Calculated properties

Calculations on LiPdH2 [I4_1/amd] with r²SCAN yield a calculated band gap Eg of 0.00 eV.

Calculations on BaAg8S5 [P21/m] with HSE yield a calculated band gap Eg of 1.32 eV.

Calculations on PtSnGe [P21/c] with r²SCAN yield a B0 of 110 GPa.

With r²SCAN, we obtain for Y2ThGe2Te [Pmmn] a calculated band gap Eg of 0.00 eV.

With r²SCAN, we obtain for the (100) ZnPdSe2 surface [P4_2/mmc] a surface formation energy of 0.53 J m-2.

Calculations on ScCuSb [R3m] with r²SCAN yield a modulus of rigidity of 51 GPa and a Young modulus of 128 GPa.

With r²SCAN, we obtain for Os3Ir [P6_3/mmc] a formation energy per atom of -0.01 eV/atom.

Calculations on Gd3Al5O12 garnet with PBEsol, at the ground state's structure yield an estimated depth of the Ce³⁺ 5d level below the conduction band edge of 0.58 eV.

Calculations on the (210) LiPt2Zn surface [Fm-3m] with r²SCAN yield a WF of 4.17 eV.

Calculations on O in an interstitial position (O_{i}) in Nb5AlSb2 [I4/mcm] with r²SCAN yield an interstitial oxygen binding energy of 2.25 eV, a volume change on inserting one O atom of 9.1 Å^3 and a difference in total cell magnetic moment (with minus without one interstitial O atom) of 0.00 μ_B.

Calculations on Pb vacancy in Pb2O3 [P21/c] with r²SCAN+rVV10, against HSE06's band edges yield an EC − ED of 0.78 eV, an acceptor ionization energy ΔEA from the valence band edge of 1.12 eV and a min(ET − EV, EC − ET) for the deepest defect level of 0.78 eV.

Calculations on the (011) NbO2 surface [P2_1/c] with RPBE yield an adsorption energy of intact N2 (RPBE) of -0.23 eV.

With r²SCAN+rVV10, we obtain for Na3AsTe3 [P213] a mean atomic volume of 30.0 Å^3/atom.

Calculations on Na2W2O7 [Cmce] with G0W0 with spin-orbit coupling yield a calculated band gap Eg of 6.19 eV.

With r²SCANh, we obtain for ordered Mg0.25Zn0.75O [Pmc2_1] a formation energy per atom of -1.97 eV/atom.

With r²SCAN, we obtain for ErRh3Si2 [Cccm] a formation energy per atom of -1.11 eV/atom.